Computed values

r2SCAN+rVV10 predicts that Cs2CeCu2Se4 (C2/m) has a nearest neighbours (Cu–Se) of 2.43 Å, a nearest neighbours (Ce–Se) of 2.85 Å and a nearest neighbours (Cs–Se) of 3.53 Å. r2SCAN+rVV10 gives La6PSe2S3 (C2/m) a nearest neighbours (La–S) of 2.91 Å, a nearest neighbours (La–P) of 2.95 Å and a nearest neighbours (La–Se) of 3.04 Å. r2SCAN meta-GGA gives Ca6MgIn5 (Cmmm) a nearest neighbours (Ca–In) of 3.25 Å and a nearest neighbours (Ca–Mg) of 3.36 Å. r2SCAN meta-GGA gives CaIr4Sb12 (Im-3) a nearest neighbours (Ir–Sb) of 2.65 Å and a nearest neighbours (Ca–Sb) of 3.49 Å.